Relaxed structures from a DFT study of these cases:
- an O vacancy with added 2 F near the interface of monoclinic HfO2(001) on amorphous SiO2
- an O vacancy near the interface of monoclinic HfO2(001) on amorphous SiO2

They can include metastable forms and reference structures, such as a clean host or a free molecule. Learned potentials proposed many of the starting structures, and made any amorphous part.

A periodic cell (F2Hf50O177Si39), relaxed in r2SCAN:
268
Lattice="11.4649 0 0 0.1224 11.5557 0 0 0 26.6217" pbc="T T T"
O 0.539 4.069 0.043
O 10.492 1.829 0.099
O 2.879 8.626 0.071
O 7.943 8.84 0.115
O 3.448 11.306 0.08
O 1.159 6.726 0.178
O 6.154 4.147 0.291
O 2.781 2.283 0.504
O 9.663 5.283 0.536
O 0.592 9.307 0.488
O 7.45 0.249 0.615
O 5.458 7.01 0.746
Hf 5.676 11.396 0.696
Hf 3.549 6.772 0.952
Hf 10.004 9.009 0.97
Hf 0.784 2.224 1.214
Hf 7.765 4.481 1.226
Hf 9.125 0.775 1.393
Hf 4.734 3.179 1.377
Hf 2.414 10.085 1.534
Hf 0.148 5.575 1.574
O 3.629 4.886 1.749
Hf 6.834 7.972 1.671
O 1.202 0.304 1.768
O 8.319 2.68 1.8
O 5.878 9.717 1.891
O 10.648 7.347 1.994
O 5.487 1.44 2.358
O 10.142 10.681 2.392
O 0.931 3.764 2.536
O 7.763 6.153 2.45
O 3.306 8.353 2.553
O 10.828 1.738 2.737
O 8.628 8.656 2.717
O 6.311 4.012 2.815
O 1.706 6.269 2.8
O 3.878 10.96 2.76
O 3.558 2.84 3.228
O 10.353 5.109 3.232
O 8.149 0.547 3.274
O 1.26 9.724 3.257
O 5.899 7.564 3.488
Hf 0.355 11.55 3.647
Hf 7.161 2.288 3.682
Hf 2.642 4.609 3.689
Hf 9.514 6.961 3.704
Hf 4.856 9.341 3.739
Hf 3.994 1.043 4.025
Hf 1.794 7.925 4.119
Hf 8.686 10.291 4.086
Hf 10.884 3.344 4.151
Hf 6.34 5.676 4.166
O 1.962 0.766 4.409
O 8.879 3.022 4.5
O 4.345 5.37 4.477
O 6.676 10.009 4.457
O 11.25 7.548 4.553
O 5.889 1.3 5.031
O 10.568 10.539 5.034
O 1.339 3.621 5.097
O 8.241 5.915 5.103
O 3.669 8.234 5.147
O 11.179 1.456 5.333
O 4.396 10.712 5.342
O 6.623 3.763 5.384
O 2.089 6.068 5.405
O 8.971 8.375 5.366
O 3.624 2.03 5.908
O 1.386 8.973 5.905
O 8.302 11.297 5.909
O 10.527 4.367 5.957
O 5.979 6.584 6.046
Hf 1.622 1.722 6.286
Hf 8.506 4.037 6.341
Hf 10.875 8.605 6.334
Hf 6.305 10.95 6.292
Hf 3.954 6.338 6.375
Hf 9.93 0.4 6.696
Hf 5.35 2.724 6.726
Hf 3.133 9.636 6.733
Hf 0.811 5.043 6.778
Hf 7.723 7.335 6.782
O 9.018 2.225 7.137
O 4.403 4.511 7.147
O 6.747 9.123 7.114
O 2.181 11.439 7.057
O 11.356 6.842 7.218
O 10.913 10.267 7.632
O 6.241 1.021 7.661
O 1.694 3.33 7.714
O 8.605 5.647 7.741
O 4.03 7.946 7.753
O 4.797 10.505 7.935
O 0.13 1.273 7.951
O 7.06 3.591 7.986
O 2.48 5.896 8.036
O 9.383 8.182 8.018
O 8.834 0.051 8.488
O 2.019 9.281 8.49
O 4.316 2.396 8.568
O 11.21 4.691 8.611
O 6.688 7.018 8.68
Hf 7.949 1.851 8.905
Hf 5.692 8.798 8.944
Hf 1.113 11.09 8.874
Hf 3.373 4.191 8.982
Hf 10.267 6.497 9.053
Hf 4.727 0.549 9.307
Hf 9.399 9.819 9.344
Hf 0.185 2.88 9.36
Hf 7.169 5.189 9.425
Hf 2.497 7.543 9.438
O 2.721 0.222 9.724
O 5.162 4.852 9.846
O 7.432 9.479 9.753
O 9.685 2.402 9.884
O 0.554 7.09 9.911
O 11.277 10.11 10.194
O 6.598 0.833 10.255
O 2.069 3.088 10.313
O 9.08 5.28 10.31
O 4.383 7.705 10.377
O 0.479 0.981 10.547
O 7.38 3.253 10.531
O 5.189 10.195 10.518
O 2.891 5.537 10.635
O 9.719 7.874 10.715
O 4.322 1.557 11.128
O 2.155 8.842 11.102
O 8.975 11.024 11.075
O 11.319 3.86 11.27
O 6.895 5.974 11.443
Hf 2.301 1.283 11.491
Hf 9.253 3.636 11.588
Hf 4.835 5.877 11.635
Hf 7.086 10.459 11.605
Hf 0.116 8.262 11.69
Hf 6.165 2.191 11.791
Hf 10.741 11.543 11.825
Hf 1.573 4.645 12.047
Hf 3.956 9.213 11.959
F 3.047 11.062 12.301
Hf 8.437 7.061 12.439
O 7.753 8.87 12.443
O 5.019 3.85 12.504
O 1.417 6.827 12.493
F 5.395 7.644 12.554
O 10.943 9.838 12.678
O 9.667 1.643 12.84
O 7.22 0.67 12.88
O 2.567 2.934 12.855
O 7.634 3.071 13.05
O 0.778 0.617 13.129
O 9.411 4.947 13.089
O 5.429 10.521 13.063
O 10.493 7.104 13.216
O 3.407 5.688 13.271
O 4.782 1.583 13.644
Si 4.029 3.075 13.56
O 3.361 8.335 13.59
Si 8.26 1.7 13.665
O 0.525 4.806 13.701
Si 2.514 6.994 13.704
Si 10.624 5.606 13.969
Si 5.008 0.015 14.256
O 1.386 9.814 14.329
O 8.079 6.954 14.397
Si 0.736 11.308 14.496
O 3.892 3.609 15.029
O 3.818 11.088 15.017
O 10.644 11.142 14.999
O 1.772 7.24 15.151
O 8.15 1.653 15.286
O 6.103 0.172 15.416
O 10.398 5.413 15.563
Si 1.404 8.77 15.586
O 8.819 9.227 15.593
O 1.421 0.371 15.779
Si 8.195 7.722 15.796
Si 10.191 9.949 16.032
O 11.349 8.816 16.128
Si 6.843 1.339 16.248
Si 2.832 11.058 16.289
O 5.928 2.679 16.423
O 6.725 7.815 16.44
Si 4.554 3.554 16.493
O 2.414 9.517 16.639
O 4.77 5.102 16.871
O 9.052 6.99 16.991
Si 10.258 5.923 17.091
O 3.432 2.887 17.434
O 10.053 10.617 17.484
O 3.368 0.236 17.562
O 0.166 6.625 17.58
O 7.16 0.761 17.723
O 4.543 7.683 17.692
Si 6.05 8.299 17.806
O 6.289 9.886 17.877
Si 4.185 6.123 17.988
O 10.001 4.769 18.247
O 2.607 5.956 18.159
Si 3.019 1.622 18.339
O 1.45 1.623 18.696
Si 6.98 11.066 18.743
Si 1.206 6.422 18.79
Si 9.99 10.664 19.087
O 6.637 7.7 19.21
O 4.948 5.674 19.339
O 8.4 10.687 19.45
O 10.65 0.426 19.581
O 3.94 1.723 19.649
O 1.387 7.794 19.607
Si 10.703 4.448 19.706
O 0.626 5.279 19.773
O 10.751 9.405 19.785
Si 0.349 1.499 19.883
O 5.876 11.36 19.882
O 11.041 2.901 19.964
Si 6.137 6.45 20.101
O 7.38 5.468 20.353
Si 0.715 8.985 20.442
O 1.773 10.223 20.44
Si 4.776 0.806 20.676
O 9.79 4.881 20.972
O 1.156 1.08 21.25
O 5.813 1.747 21.468
O 5.491 6.854 21.543
O 3.64 0.049 21.583
Si 8.32 5.016 21.587
Si 2.158 11.301 21.605
O 5.221 4.216 21.997
O 0.507 8.539 21.996
O 7.743 3.586 22.157
Si 6.235 3.006 22.364
Si 5.032 5.713 22.597
O 8.282 6.174 22.744
O 1.68 10.634 23.028
O 3.533 5.837 23.115
Si 0.72 9.341 23.386
O 6.046 2.452 23.885
O 5.982 5.813 23.905
O 10.747 9.791 23.95
Si 7.375 6.586 24.038
O 10.119 0.687 24.324
O 1.693 4.671 24.345
O 7.102 8.152 24.281
O 11.232 2.967 24.407
O 8.258 10.41 24.502
O 3.524 1.409 24.578
Si 3.204 5.159 24.559
O 1.325 8.4 24.561
O 10.689 5.479 24.752
Si 9.79 10.755 24.8
Si 4.8 2.411 24.89
O 4.125 3.868 24.921
Si 0.321 4.344 25.056
Si 11.088 1.595 25.199
Si 7.262 9.408 25.307
O 8.126 6.009 25.364
O 1.122 1.05 25.663
O 3.44 6.194 25.719
O 5.927 10.186 25.73
Si 9.684 6.2 25.788
Si 2.756 1.075 25.97
O 10.133 7.714 25.997
Si 1.378 8.208 26.164
O 5.214 1.814 26.362
O 9.968 10.759 26.418

A periodic cell (F2Hf50O177Si39), relaxed in r2SCAN:
268
Lattice="11.4649 0 0 0.1224 11.5557 0 0 0 26.6217" pbc="T T T"
O 0.524 4.073 0.05
O 10.492 1.823 0.096
O 2.878 8.638 0.087
O 7.934 8.837 0.112
O 3.449 11.315 0.09
O 1.173 6.725 0.204
O 6.143 4.162 0.294
O 2.779 2.289 0.512
O 9.641 5.292 0.527
O 0.587 9.302 0.508
O 7.451 0.243 0.622
Hf 5.676 11.4 0.689
O 5.456 7.007 0.76
Hf 3.545 6.776 0.948
Hf 9.993 9.012 0.973
Hf 0.778 2.227 1.215
Hf 7.753 4.49 1.23
Hf 9.122 0.783 1.397
Hf 4.724 3.191 1.383
Hf 2.405 10.091 1.549
Hf 0.133 5.578 1.581
O 3.602 4.893 1.745
Hf 6.822 7.986 1.678
O 1.189 0.305 1.77
O 8.303 2.684 1.796
O 5.85 9.724 1.889
O 10.632 7.351 1.999
O 5.474 1.442 2.363
O 10.131 10.686 2.396
O 0.917 3.766 2.539
O 7.747 6.162 2.453
O 3.29 8.348 2.57
O 10.814 1.744 2.733
O 8.615 8.666 2.724
O 6.293 4.02 2.812
O 1.673 6.27 2.827
O 3.856 10.961 2.78
O 3.552 2.853 3.237
O 10.333 5.114 3.231
O 8.145 0.558 3.283
O 1.25 9.731 3.278
O 5.896 7.582 3.503
Hf 7.14 2.292 3.678
Hf 2.625 4.618 3.698
Hf 9.498 6.968 3.709
Hf 0.334 11.553 3.651
Hf 4.837 9.346 3.753
Hf 3.974 1.048 4.028
Hf 10.87 3.349 4.147
Hf 1.777 7.928 4.137
Hf 8.668 10.301 4.096
Hf 6.319 5.684 4.166
O 1.936 0.783 4.403
O 8.86 3.036 4.489
O 4.321 5.405 4.465
O 6.654 10.035 4.452
O 11.23 7.557 4.568
O 5.868 1.309 5.035
O 10.551 10.547 5.046
O 1.32 3.63 5.097
O 8.221 5.927 5.099
O 3.654 8.242 5.17
O 11.151 1.465 5.332
O 6.597 3.772 5.369
O 2.069 6.079 5.424
O 8.954 8.389 5.378
O 4.371 10.714 5.359
O 3.597 2.016 5.911
O 1.371 8.961 5.944
O 8.281 11.296 5.926
O 10.509 4.378 5.955
O 5.962 6.573 6.063
Hf 1.595 1.723 6.282
Hf 8.485 4.045 6.322
Hf 10.854 8.619 6.349
Hf 6.281 10.959 6.299
Hf 3.933 6.354 6.388
Hf 9.903 0.415 6.707
Hf 5.319 2.734 6.711
Hf 0.784 5.061 6.781
Hf 7.7 7.356 6.782
Hf 3.117 9.64 6.764
O 2.136 11.428 7.046
O 8.975 2.23 7.125
O 4.325 4.499 7.099
O 6.714 9.129 7.095
O 11.334 6.859 7.241
O 10.886 10.275 7.648
O 6.213 1.034 7.667
O 1.657 3.345 7.706
O 8.591 5.655 7.727
O 4.015 7.947 7.787
O 0.099 1.283 7.94
O 7.03 3.614 7.954
O 4.779 10.517 7.951
O 2.455 5.922 8.07
O 9.365 8.193 8.055
O 8.829 0.082 8.525
O 4.287 2.413 8.55
O 11.182 4.717 8.613
O 2.032 9.293 8.572
O 6.704 7.058 8.677
Hf 7.891 1.868 8.901
Hf 1.081 11.106 8.882
Hf 3.317 4.187 8.961
Hf 5.682 8.825 8.965
Hf 10.266 6.522 9.076
Hf 4.693 0.575 9.314
Hf 0.125 2.885 9.344
Hf 7.173 5.204 9.354
Hf 9.388 9.841 9.371
Hf 2.526 7.553 9.502
O 2.688 0.266 9.683
O 5.14 4.898 9.711
O 7.397 9.578 9.723
O 9.614 2.433 9.851
O 0.554 7.111 9.968
O 11.276 10.128 10.211
O 6.563 0.864 10.282
O 2.001 3.106 10.296
O 9.028 5.33 10.295
O 4.479 7.735 10.403
O 0.433 0.996 10.542
O 7.313 3.319 10.519
O 5.115 10.199 10.559
O 2.876 5.514 10.667
O 9.702 7.909 10.79
O 4.275 1.611 11.093
O 8.968 10.965 11.146
O 11.229 3.847 11.22
O 2.198 8.758 11.266
O 6.823 6.125 11.423
Hf 2.276 1.294 11.483
Hf 4.842 5.865 11.488
Hf 9.184 3.645 11.565
Hf 7.024 10.537 11.601
Hf 6.088 2.24 11.838
Hf 0.154 8.203 11.787
Hf 10.743 11.529 11.847
Hf 1.482 4.552 12.043
Hf 3.984 9.255 12.098
F 2.956 11.051 12.219
Hf 8.399 7.114 12.401
O 7.347 8.781 12.377
O 4.985 4.006 12.474
O 1.491 6.694 12.595
O 10.976 9.81 12.689
O 9.671 1.698 12.81
O 2.525 2.869 12.823
O 7.255 0.728 12.873
O 4.064 7.22 12.862
O 7.628 3.123 13.037
O 9.279 5.052 13.003
O 5.395 10.85 12.959
O 0.746 0.656 13.13
O 10.522 7.101 13.251
O 4.888 1.873 13.57
Si 3.88 3.422 13.597
O 0.33 4.665 13.631
O 3.076 5.07 13.582
Si 2.731 6.663 13.648
Si 8.272 1.757 13.652
Si 10.521 5.572 13.937
F 3.946 9.228 14.051
Si 4.999 0.323 14.187
O 1.543 9.905 14.217
O 8.075 6.973 14.371
Si 0.774 11.336 14.491
O 3.603 0.084 14.913
O 2.301 7.408 15.02
O 10.704 11.044 14.988
O 3.814 3.354 15.186
O 8.183 1.719 15.275
O 6.07 0.317 15.394
O 10.322 5.34 15.531
Si 1.744 8.882 15.467
O 9.056 9.066 15.597
O 1.333 0.407 15.837
Si 8.243 7.666 15.803
O 0.223 8.78 16.045
Si 10.415 9.807 16.024
Si 6.873 1.428 16.244
Si 2.892 11.303 16.242
O 6.779 7.894 16.417
O 6.023 2.801 16.493
Si 4.604 3.604 16.549
O 2.69 9.703 16.515
O 4.757 5.209 16.704
O 8.995 6.851 17.015
Si 10.224 5.808 17.078
O 3.422 0.445 17.535
O 0.135 6.536 17.522
O 10.248 10.417 17.496
O 4.566 7.742 17.642
O 7.204 0.799 17.697
O 3.594 3.091 17.691
Si 6.074 8.348 17.78
Si 4.197 6.178 17.886
O 6.318 9.933 17.864
O 2.616 6.024 18.08
O 10.015 4.649 18.233
Si 3.094 1.757 18.434
O 1.513 1.766 18.738
Si 1.192 6.386 18.729
Si 7.036 11.105 18.715
Si 10.074 10.632 19.072
O 4.982 5.666 19.206
O 6.639 7.719 19.183
O 8.476 10.719 19.373
O 10.755 0.41 19.485
O 1.318 7.749 19.572
Si 10.723 4.394 19.705
O 0.66 5.209 19.705
O 3.962 1.71 19.775
Si 0.406 1.496 19.893
O 10.752 9.412 19.904
O 5.956 11.386 19.882
Si 6.131 6.44 20.032
O 11.04 2.861 20.065
O 7.376 5.466 20.315
Si 0.731 8.933 20.474
O 1.83 10.138 20.456
Si 4.835 0.764 20.732
O 9.799 4.905 20.936
O 1.216 1.01 21.235
O 5.439 6.811 21.462
O 5.862 1.689 21.557
Si 8.325 5.034 21.55
Si 2.214 11.231 21.607
O 3.826 11.509 21.605
O 5.219 4.179 21.975
O 0.557 8.471 22.026
O 7.755 3.609 22.145
Si 6.26 3.002 22.383
Si 5.022 5.687 22.549
O 8.285 6.206 22.695
O 1.712 10.591 23.034
O 3.532 5.812 23.098
Si 0.742 9.31 23.398
O 5.989 5.82 23.843
O 6.078 2.502 23.925
O 10.766 9.781 23.941
Si 7.377 6.599 23.996
O 10.136 0.677 24.318
O 7.092 8.159 24.266
O 11.231 2.971 24.41
O 1.699 4.674 24.364
O 8.274 10.4 24.496
O 3.543 1.424 24.587
Si 3.211 5.17 24.559
O 1.328 8.38 24.586
O 10.696 5.488 24.752
Si 9.806 10.744 24.794
Si 4.814 2.433 24.908
O 4.129 3.884 24.945
Si 0.321 4.347 25.061
Si 11.093 1.594 25.196
O 8.129 6.015 25.316
Si 7.264 9.409 25.298
O 1.13 1.058 25.661
O 3.449 6.225 25.703
O 5.934 10.197 25.72
Si 9.676 6.205 25.775
Si 2.764 1.085 25.973
O 10.131 7.715 26.001
Si 1.379 8.207 26.187
O 5.218 1.825 26.377
O 9.974 10.752 26.413

A periodic cell (F2Hf50O177Si39, charge +1, net moment 1 μB), relaxed in r2SCAN:
268
Lattice="11.4649 0 0 0.1224 11.5557 0 0 0 26.6217" pbc="T T T"
O 10.486 1.83 0.101
O 0.535 4.071 0.05
O 2.878 8.632 0.1
O 7.93 8.836 0.118
O 3.442 11.306 0.1
O 1.166 6.725 0.199
O 6.127 4.149 0.296
O 2.778 2.277 0.525
O 9.645 5.282 0.541
O 0.586 9.299 0.521
O 7.449 0.235 0.632
Hf 5.674 11.394 0.677
O 5.447 6.984 0.781
Hf 3.531 6.762 0.952
Hf 9.989 9.007 0.973
Hf 0.775 2.219 1.216
Hf 7.742 4.482 1.222
Hf 9.123 0.776 1.397
Hf 4.713 3.179 1.384
Hf 0.128 5.573 1.577
Hf 2.401 10.085 1.556
Hf 6.813 7.984 1.673
O 1.18 0.297 1.785
O 8.291 2.676 1.797
O 3.582 4.873 1.751
O 5.83 9.715 1.887
O 10.623 7.343 2.003
O 5.465 1.434 2.367
O 10.129 10.679 2.409
O 0.909 3.758 2.547
O 7.743 6.152 2.458
O 3.28 8.342 2.576
O 10.804 1.738 2.736
O 8.605 8.661 2.724
O 6.286 4.015 2.813
O 1.669 6.269 2.821
O 3.843 10.957 2.8
O 10.335 5.109 3.246
O 8.143 0.548 3.294
O 3.553 2.844 3.269
O 1.252 9.729 3.308
O 5.897 7.577 3.51
Hf 7.128 2.277 3.668
Hf 2.605 4.603 3.693
Hf 9.483 6.957 3.703
Hf 4.823 9.332 3.748
Hf 0.323 11.545 3.655
Hf 3.964 1.035 4.041
Hf 10.852 3.333 4.146
Hf 1.757 7.913 4.135
Hf 8.66 10.287 4.095
Hf 6.314 5.676 4.155
O 1.927 0.789 4.414
O 8.843 3.033 4.491
O 4.311 5.398 4.453
O 6.641 10.031 4.454
O 11.21 7.565 4.563
O 5.859 1.299 5.039
O 1.303 3.601 5.118
O 8.211 5.909 5.115
O 10.545 10.52 5.063
O 3.635 8.228 5.163
O 11.129 1.442 5.331
O 6.584 3.767 5.373
O 2.042 6.045 5.407
O 8.923 8.369 5.376
O 4.356 10.691 5.376
O 8.274 11.257 5.947
O 3.591 1.968 5.979
O 10.487 4.347 5.969
O 1.363 8.879 6.001
O 5.944 6.556 6.06
Hf 1.575 1.694 6.293
Hf 8.47 4.035 6.326
Hf 3.916 6.34 6.345
Hf 10.828 8.605 6.346
Hf 6.275 10.931 6.297
Hf 9.903 0.392 6.709
Hf 5.327 2.737 6.7
Hf 0.758 5.032 6.774
Hf 7.679 7.331 6.779
Hf 3.099 9.63 6.754
O 2.035 11.353 7.001
O 8.94 2.203 7.115
O 4.319 4.499 7.106
O 6.667 9.09 7.109
O 11.274 6.816 7.218
O 6.202 1.021 7.655
O 1.657 3.325 7.739
O 10.882 10.255 7.674
O 8.558 5.636 7.767
O 3.979 7.916 7.764
O 0.072 1.282 7.934
O 7.012 3.616 7.974
O 2.423 5.893 8.025
O 9.323 8.184 8.032
O 4.757 10.498 7.969
O 8.817 0.067 8.538
O 4.419 2.497 8.612
O 11.148 4.686 8.63
O 6.66 7.022 8.703
O 2.094 9.317 8.671
Hf 7.89 1.854 8.89
Hf 3.316 4.171 8.942
Hf 1.087 11.096 8.901
Hf 10.204 6.486 9.045
Hf 5.614 8.764 8.962
Hf 4.691 0.602 9.246
O 2.665 0.611 9.401
Hf 0.139 2.861 9.351
Hf 7.103 5.175 9.409
Hf 2.478 7.456 9.418
Hf 9.335 9.815 9.351
O 7.311 9.558 9.735
O 9.617 2.455 9.845
O 5.078 4.91 9.828
O 0.48 7.108 9.898
O 11.214 10.069 10.218
O 6.577 0.803 10.261
O 2.035 3.104 10.345
O 8.955 5.345 10.4
O 4.393 7.658 10.374
O 0.385 1.001 10.509
O 7.304 3.271 10.52
O 2.771 5.544 10.608
O 4.987 10.193 10.595
O 9.603 7.891 10.726
O 4.302 1.456 11.135
F 2.151 10.695 11.103
O 8.944 10.905 11.159
O 11.277 3.832 11.285
O 2.083 8.498 11.309
Hf 2.28 1.254 11.42
O 6.706 6.078 11.536
Hf 9.215 3.616 11.577
Hf 4.714 5.924 11.562
Hf 7.029 10.439 11.616
Hf 11.435 8.233 11.701
Hf 6.137 2.162 11.795
Hf 10.736 11.504 11.824
Hf 1.588 4.533 12.021
Hf 3.746 9.639 12.053
O 4.973 3.793 12.438
Hf 8.361 7.007 12.397
O 7.487 8.735 12.384
O 1.462 6.957 12.58
O 10.997 9.817 12.742
O 9.659 1.619 12.791
O 7.222 0.642 12.886
O 2.551 2.848 12.862
F 3.277 11.5 12.881
O 7.626 3.046 13.016
O 4.003 7.871 13.034
O 0.764 0.612 13.058
O 9.397 4.889 13.107
O 5.447 10.487 13.126
O 3.332 5.48 13.204
O 10.45 7.069 13.162
Si 8.271 1.687 13.643
Si 4.026 3.043 13.553
O 0.559 4.93 13.645
Si 2.773 6.948 13.593
O 4.865 1.596 13.7
Si 10.593 5.596 13.952
O 1.716 9.826 14.199
Si 5.097 0.029 14.318
O 8.086 6.917 14.375
Si 0.923 11.303 14.421
O 3.901 3.588 15.022
O 10.892 11.057 15.04
O 2.329 7.401 15.078
O 4.074 10.944 15.231
O 8.253 1.707 15.265
O 6.263 0.213 15.398
O 10.432 5.385 15.545
Si 1.631 8.805 15.504
O 8.982 9.159 15.472
O 1.654 0.445 15.624
Si 8.258 7.709 15.759
O 11.532 8.638 15.825
Si 10.382 9.795 15.948
Si 6.945 1.405 16.238
O 6.011 2.737 16.374
O 6.807 7.898 16.416
Si 2.944 11.119 16.352
Si 4.628 3.602 16.461
O 2.383 9.619 16.692
O 4.817 5.17 16.772
O 9.1 6.975 16.96
Si 10.294 5.894 17.081
O 3.557 2.959 17.471
O 10.272 10.304 17.459
O 3.395 0.314 17.64
O 0.208 6.598 17.552
O 4.602 7.731 17.637
O 7.242 0.829 17.715
Si 6.108 8.352 17.786
Si 4.242 6.166 17.923
O 6.335 9.943 17.858
O 2.662 5.994 18.113
O 10.027 4.744 18.229
Si 3.096 1.727 18.393
O 1.522 1.783 18.704
Si 7.059 11.113 18.713
Si 1.247 6.381 18.769
Si 10.101 10.59 19.032
O 6.673 7.735 19.19
O 5.019 5.688 19.254
O 8.505 10.698 19.338
O 10.78 0.387 19.385
O 1.387 7.731 19.627
O 4.014 1.787 19.702
Si 10.727 4.412 19.694
O 0.683 5.193 19.71
Si 0.392 1.498 19.837
O 10.788 9.391 19.882
O 5.971 11.416 19.866
O 11.002 2.853 19.978
Si 6.173 6.467 20.066
O 7.42 5.497 20.338
O 1.845 10.151 20.446
Si 0.763 8.934 20.483
Si 4.843 0.817 20.69
O 9.826 4.896 20.951
O 1.182 1.023 21.193
O 3.688 0.028 21.548
O 5.87 1.723 21.531
O 5.483 6.843 21.495
Si 8.354 5.036 21.575
Si 2.206 11.265 21.582
O 5.237 4.205 21.971
O 0.571 8.496 22.036
O 7.769 3.614 22.157
Si 6.267 3.02 22.382
Si 5.04 5.705 22.562
O 8.314 6.195 22.732
O 1.719 10.63 23.019
O 3.546 5.827 23.101
Si 0.759 9.342 23.402
O 6.065 2.5 23.915
O 5.999 5.812 23.863
Si 7.386 6.589 24.018
O 10.782 9.802 23.953
O 10.124 0.689 24.329
O 7.102 8.152 24.274
O 11.249 2.97 24.41
O 1.694 4.701 24.354
O 8.279 10.398 24.501
O 3.532 1.414 24.591
Si 3.212 5.174 24.554
O 1.346 8.413 24.592
O 10.685 5.478 24.761
Si 9.808 10.752 24.801
Si 4.804 2.427 24.901
O 4.113 3.876 24.938
Si 0.327 4.35 25.06
Si 11.09 1.6 25.201
Si 7.268 9.406 25.298
O 8.12 6.008 25.353
O 1.123 1.056 25.681
O 3.451 6.218 25.709
O 5.934 10.193 25.715
Si 9.674 6.197 25.789
Si 2.76 1.077 25.979
O 10.128 7.71 26.008
Si 1.38 8.211 26.189
O 5.211 1.816 26.373
O 9.973 10.755 26.424
